According to PW91, SnSi$_{3}$C$_{2}$Ge$_{2}$ (Cmm2) (at 7.5 GPa) has a density of states within about 0.2 eV of the Fermi energy of 0.193 states/eV per atom.
At the PBE level, MgNbPBr (Pmm2) (on the lattice of MgVPBr) shows a density of states within about 0.2 eV of the Fermi energy of 1.024 states/eV per atom and a mean magnitude of the group velocity on the Fermi surface of 2.012 10⁵ m/s.
According to LDA, Sn$_{2}$CGe (R3m) has a density of states within about 0.2 eV of the Fermi energy of 0.185 states/eV per atom.
According to PBEsol, CoAuNi$_{2}$Si$_{4}$ (Pm) (-3% biaxial strain in the (001) plane, other dimensions held) has a density of states within about 0.2 eV of the Fermi energy of 0.290 states/eV per atom and an avg. in-plane stress (+ = tension) of -14.67 GPa.
According to LDA, a free-standing 2D crystal of WReS$_{4}$ (+1% uniaxial strain along a shortest lattice vector) has a density of states within about 0.2 eV of the Fermi energy of 0.497 states/eV per atom, an energy relative to the unstrained structure of 0.812 meV/atom and a uniaxial membrane stress (negative in compression) of 0.986 N/m.
According to PBE, MnFeNi$_{6}$ (Fm-3m) (-2.25% biaxial strain in the (001) plane, other dimensions held) has a density of states within about 0.2 eV of the Fermi energy of 0.780 states/eV per atom, a spin polarization near E$_{F}$ of -25.93 % and a largest atomic spin magnetic moment of 2.982 μB.
According to PBEsol, fcc Nb has a density of states within about 0.2 eV of the Fermi energy of 1.464 states/eV per atom and a mean magnitude of the group velocity on the Fermi surface of 5.258 10⁵ m/s.
According to PBEsol, Ag$_{5}$Al$_{3}$ (C2) (on the lattice of Mg5Al3) (remark: doubtful) has a density of states within about 0.2 eV of the Fermi energy of 0.382 states/eV per atom.
According to PBEsol, HfTiN2 (P4/mmm) (at 2.5 GPa) has a density of states within about 0.2 eV of the Fermi energy of 0.387 states/eV per atom and a mean magnitude of the group velocity on the Fermi surface of 7.753 10⁵ m/s.
At the PBEsol level, Al$_{2}$Cu (I4/mmm) (at 6 GPa) shows a density of states within about 0.2 eV of the Fermi energy of 0.361 states/eV per atom.
According to PBEsol, ScP (P63/mmc) (on the lattice of TiP) has a density of states within about 0.2 eV of the Fermi energy of 0.169 states/eV per atom.
At the PBEsol level, cubic Laves phase ScIr$_{2}$ (+1.6% biaxial strain in the (110) plane) shows a density of states within about 0.2 eV of the Fermi energy of 0.667 states/eV per atom, an energy relative to the unstrained structure of 10.58 meV/atom and an avg. in-plane stress (+ = tension) of 6.439 GPa.